crystal, system, method, remark, result
Bi2InSbTe6, "neutral Sb antisite on the Bi site (site 1 of 2) in a sheet, 20-atom cell", DFT-PBEsol, doubtful, ionization energy 5.3 eV
CaF2-type FeSi2, -, WC, doubtful, net magnetic moment μ 0.0 μB per atom